Simulation summary

HCHO adsorbed on Ru(0001) precovered with 1.3 dmpd per nm², 1.59 nm² cell, dmpd: 2,4-dimethylpentadienyl
functional: optB88-vdW//rev-vdW-DF2
remark: the same calculation in rev-vdW-DF2 missed its lab check on clean surfaces
binding energy to the surface (negative if bound): -1.49 eV

Rh(CH₂CHCH₂)₃ on CH₂CHCH₂/Rh(111) at a precoverage of 1.9 CH₂CHCH₂/nm², surface cell area 1.57 nm²
functional: optB88-vdW//rev-vdW-DF2
remark: the same calculation in rev-vdW-DF2 missed its lab check on clean surfaces
binding energy to the surface (negative if bound): -1.56 eV

Zn(C₂H₅)₂ adsorbed on the Mo(110) surface with 2.3 preadsorbed Cp ligands per nm², surface cell area 1.75 nm²
functional: rev-vdW-DF2
remark: this method missed its lab check on clean surfaces
binding energy to the surface (negative if bound): -1.51 eV

W((CH3)3CN)2(N(CH3)2)2 adsorbed on Si-terminated tetragonal WSi2(112)
functional: r2SCAN+rVV10//rev-vdW-DF2
remark: the same calculation in rev-vdW-DF2 missed its lab check
binding energy to the surface (negative if bound): -3.61 eV